r²SCAN+rVV10 run on Sc3In2Te6 [C2/m] finished: degree of current spin polarization (negative when minority-spin dominated) = 0.00 %, root-mean-square Fermi speed ⟨v_F²⟩^(1/2) = 4.17 10⁵ m/s, lowest Drude plasma frequency in any crystal direction = 1.84 eV, ρλ product = 50.6 10⁻¹⁶ Ω m², ρ × λ (best axis) = 41.6 10⁻¹⁶ Ω m², ρλ along the worst axis = 61.3 10⁻¹⁶ Ω m²